With AM05, we obtain for ZrMoGe2Si2 (C2/m) a theoretical bandgap energy of 0.00 eV.
Calculations on AgAl3 (Pmmm) with r²SCAN (remark: doubtful: two programs disagree under PBEsol) yield a mean Gruneisen parameter ⟨γ⟩ (300 K) of 2.262.
With GGA-PBEsol, we obtain for ordered MoAs0.4P0.6 (P-6m2) a ρ(300 K) of 12.7 μΩ-cm.
Calculations on HfZr2Ru3Fe3Si3 (Imm2) with TM yield an enthalpy of mixing ΔH_mix from the F-43m end members ZrRuFeSi and HfRuFeSi of 0.007 meV per atom.